DFT results

| crystal | symmetry | system | functional | remark | result |
|---|---|---|---|---|---|
| tetragonal Al2InNAs2 | I-4m2 | under biaxial strain of +3% in the (001) plane | PBEsol | without LO-TO splitting | highest zone-center phonon 405 cm-1 |
| ScInO3 | P63/mmc | - | LDA | - | computed smallest direct gap 2.306 eV |
| tetragonal Ni2ZrP2 | I4/mmm | under biaxial strain of +1% in the (100) plane | MS-B86bl | - | volume 13.0 Å³/atom |
| Ni2Al | Fd-3m | on the lattice of Ni2In | PBEsol+SOC | - | density of states within about 0.2 eV of the Fermi level 1.346 states/eV per atom; largest spin moment on one atom 0.000 μB |
| rhombohedral ZnPd2Ba | R-3m | - | r2SCAN+rVV10 | - | formation energy -0.58 eV/atom |
| ε1-Cu3Ge | - | under biaxial strain of +2% in the (010) plane | PET-OMAD-S (machine-learned potential) | - | lowest optical phonon at the zone centre (negative if imaginary) 83.56 cm⁻¹ |
| Ti2NbCN2 | Imm2 | - | HSE06 | - | density of states within about 0.2 eV of the Fermi level 0.271 states/eV per atom |
| tetragonal GaB2N2P | I-4m2 | using the AlB2N2P cell parameters | HSE06 | - | computed band gap 1.80 eV |
| orthorhombic V2CN | Amm2 | using the Ta2CN cell parameters | r2SCAN+rVV10 | - | density of states within about 0.4 eV of the Fermi level 0.552 states/eV per atom |
| SiBr2Cl | C2/m | at 1 GPa | MACE-MPA-0+D3(BJ) (machine-learned potential) | without LO-TO splitting | highest zone-center phonon 604 cm-1 |
| Sc2InN3 | I4/mmm | at 10 GPa | r2SCAN | - | lowest optical phonon at the zone centre (negative if imaginary) 144.9 cm⁻¹; mean lattice thermal conductivity at 300 K 26.49 W/(m K); lattice thermal conductivity across the c axis at 300 K 30.52 W/(m K); mean lattice thermal conductivity at 300 K with a single isotope of each element 26.52 W/(m K) |
| cubic AlSb | - | under biaxial strain of +2.4% in the (110) plane | PBEsol | - | energy relative to the unstrained cell 11.07 meV/atom; mean in-plane stress, positive in tension 2.495 GPa |
| monoclinic Sn2Ca4SeS7 | Pm | - | HSE06 | - | volume 23.2 Å³/atom |
| YWN3 | R3c | -3% uniaxial strain along [11-20] | PBEsol | without LO-TO splitting | highest zone-center phonon 981 cm-1 |
| orthorhombic Nb5Al | Cmmm | at p = 7.5 GPa | PBEsol | without LO-TO splitting | highest zone-center phonon 343 cm-1 |
| rhombohedral Zn3PtSr2 | R-3m | - | HSE06 | without LO-TO splitting | highest zone-center phonon 147 cm-1 |